Task: estimate the DFT-r2SCAN result for Mg2ZnZr (P4mm, tetragonal).
Answer: resistivity × MFP, worst axis 37.7 ×10⁻¹⁶ Ω m²

Task: estimate the r2SCAN + SOC result for Mg5MnSb4 (P3m1, trigonal).
Answer: magnetic anisotropy energy density 0.053 MJ/m³ and magneto-crystalline anisotropy energy E_MCA 0.085 meV per magnetic atom

Q: What does r2SCAN+U give for FeSnSbO6 (P42nm)?
A: The V_zz(Fe) is 2.75 ×10²¹ V/m², the asymmetry parameter η of the Fe EFG tensor is 0.17, the V_zz(Sn) is 5.04 ×10²¹ V/m², the asymmetry parameter η of the Sn EFG tensor is 0.79, the V_zz(Sb) is -4.66 ×10²¹ V/m² and the asymmetry parameter η of the Sb EFG tensor is 0.43.

Task: estimate the DFT-r2SCAN result for Cu6Ge2Y (P4/mmm, tetragonal).
Answer: shear modulus of elasticity 49.4 GPa, modulus of elasticity 131 GPa, Poisson's ratio 0.32, D_calc 7.86 g/cm³, modulus of hydrostatic compression 123 GPa and Ranganathan–Ostoja-Starzewski anisotropy index 1.1

Task: estimate the r2SCAN shifted to the HSE06 gap result for BaIn2O7Zn3 (P63mc, hexagonal).
Answer: calculated onset–gap separation (E_onset − E_gap) 0.06 eV, lowest photon energy with direct absorption coefficient α_dir ≥ 10 μm⁻¹ 3.79 eV, α_dir(589 nm) 0.00 per μm and ideal solar cell efficiency η (thickness L = 0.5 μm, direct absorption) 8.0 %

Q: What does DFT-r2SCAN give for Ga2Ir3Mg3 (Immm, orthorhombic)?
A: The imaginary part of the dielectric constant due to interband transitions at 0.5 eV is 66, the imaginary part of the dielectric constant due to interband transitions at 0.75 eV is 45, the imaginary part of the dielectric constant due to interband transitions at 1 eV is 32, the imaginary part of the dielectric constant due to interband transitions at 1.25 eV is 29, the imaginary part of the dielectric constant due to interband transitions at 1.5 eV is 23 and the imaginary part of the dielectric constant due to interband transitions at 2 eV is 13.

Q: What does DFT-r2SCAN give for Hf2Ti4C3P3 (C2/c)?
A: The closest Ti–C contact distance is 2.19 Å, the closest Hf–C contact distance is 2.26 Å and the closest Ti–P contact distance is 2.52 Å.

Task: estimate the DFT-r2SCAN result for YTiCo2 (P4/mmm).
Answer: plasma frequency 3.33 eV, rms Fermi velocity ⟨v_F²⟩^(1/2) 3.88 ×10⁵ m/s, product of electrical resistivity ρ and carrier mean free path λ 18.0 ×10⁻¹⁶ Ω m², minimum plasma frequency 2.82 eV, largest principal plasma frequency 3.56 eV and ρλ product along the best axis 15.7 ×10⁻¹⁶ Ω m²

Task: estimate the DFT-r2SCAN result for ordered MgIn1.75Al0.25 (P-3m1, trigonal).
Answer: V_zz(Al) -1.59 ×10²¹ V/m², asymmetry parameter η of the Al EFG tensor 0.00, unsigned quadrupole coupling constant (QCC) of Al 5.64 MHz and highest-frequency Al NQR line 1.69 MHz

Q: What does DFT-r2SCAN give for B2 CoFe?
A: The unscreened Drude plasma energy is 7.14 eV, the lowest plasmon energy ħω_pl is 8.83 eV, the −ε_1/ε_2 at 633 nm is 0.05, the solar absorptivity of the opaque material is 38 %, the visible light transmission (VLT) through a 10 nm film is 25 % and the mean imaginary part of the interband dielectric function from 800 to 2500 nm is 12.

Q: What does DFT-r2SCAN give for CaCl6Na4 (Cmcm, orthorhombic)?
A: The c-axis hole mass m_h,c is 1.9 mₑ, the hole eff. mass (b direction) is 4.1 mₑ and the effective mass of holes in the a direction is 4.2 mₑ.

Task: estimate the r2SCAN shifted to the HSE06 gap result for TiP2O7 (P21).
Answer: refractive index in the long-wavelength limit 1.76, high-frequency dielectric constant 3.09, index of refraction at 589 nm 1.80, birefringence Δn at long wavelengths 0.053, optical birefringence at 589 nm 0.059 and Abbe number (ν_d) 26

Q: What does r2SCAN shifted to the HSE06 gap give for CdO7P2Sr (P21/c, monoclinic)?
A: The n (λ = 589 nm, E nearly ⊥ ab) is 1.65, the refractive index along the b axis at 589 nm is 1.65 and the index of refraction at 589 nm along a principal axis tilted 9° from a is 1.66.

Q: What does r2SCAN+rVV10 give for CrCuTe4 (P2/m, monoclinic)?
A: The shear modulus of elasticity is 24.0 GPa, the modulus of elasticity is 59.3 GPa, the Poisson's ratio is 0.24, the D_calc is 6.62 g/cm³, the modulus of hydrostatic compression is 35.5 GPa and the Ranganathan–Ostoja-Starzewski anisotropy index is 0.64.

Task: estimate the r2SCAN+rVV10 result for Cr3GaTe6 (P3m1, trigonal).
Answer: electronic density of states N(E_F) with SO coupling 0.20 per eV per atom

Q: What does DFT-r2SCAN give for Ca3Si4Y3 (Amm2, orthorhombic) (remark: metallic, and in good metals electrons carry most of the heat)?
A: The ratio of bulk to shear moduli (K/G) is 1.35, the compressional wave velocity is 6.08 km s⁻¹, the shear wave velocity is 3.71 km s⁻¹, the average sound speed v_avg is 4.10 km s⁻¹, the θ_D is 419 K and the κ_L,min is 0.89 W/(m·K).

Task: estimate the r2SCAN+rVV10 result for C8H16CdCl4N6 (P-1).
Answer: energy separation between the two highest valence bands 0.00 eV

Task: estimate the DFT-r2SCAN result for BNiPd (P21/m, monoclinic).
Answer: V_zz(Ni) -2.38 ×10²¹ V/m², asymmetry parameter η of the Ni EFG tensor 0.47, unsigned quadrupole coupling constant (QCC) of Ni 9.34 MHz, highest-frequency Ni NQR line 4.84 MHz, V_zz(Pd) -3.99 ×10²¹ V/m² and asymmetry parameter η of the Pd EFG tensor 0.52

Task: estimate the r2SCAN+U+rVV10 result for Br5FePbTl (C2/c, monoclinic).
Answer: mean Bader basin volume V_Bader of Tl 34.2 Å^3, mean Bader basin volume V_Bader of Pb 25.5 Å^3, mean Bader basin volume V_Bader of Fe 14.9 Å^3 and mean Bader basin volume V_Bader of Br 40.6 Å^3

Task: estimate the DFT-r2SCAN result for GeNi3S4 (C2, monoclinic).
Answer: shear modulus of elasticity 37.2 GPa, modulus of elasticity 97.0 GPa, Poisson's ratio 0.30, D_calc 4.58 g/cm³, modulus of hydrostatic compression 82.5 GPa and Ranganathan–Ostoja-Starzewski anisotropy index 0.72

Task: estimate the DFT-r2SCAN result for C3In2Zr5 (R-3m, rhombohedral).
Answer: mean Bader basin volume V_Bader of Zr 14.0 Å^3, mean Bader basin volume V_Bader of In 29.4 Å^3 and mean Bader basin volume V_Bader of C 14.9 Å^3

Q: What does DFT-r2SCAN give for Cr6GaSi (Pm-3, cubic)?
A: The unsigned quadrupole coupling constant (QCC) of Ga is 0.766 MHz, the highest-frequency Ga NQR line is 0.383 MHz, the V_zz(Si) is 0.27 ×10²¹ V/m² and the asymmetry parameter η of the Si EFG tensor is 0.00.

Task: estimate the DFT-r2SCAN result for MgZrAu2Ga2 (P-6m2).
Answer: imaginary part of the dielectric constant due to interband transitions at 3 eV 17 and imaginary part of the dielectric constant due to interband transitions at 5 eV 8.9

Task: estimate the DFT-r2SCAN result for Ga4S7Sn (Pc, monoclinic).
Answer: n(S 3p) per atom summed over filled states 4.6 and VBM-referenced center of mass of the occupied S 3p partial DOS -2.44 eV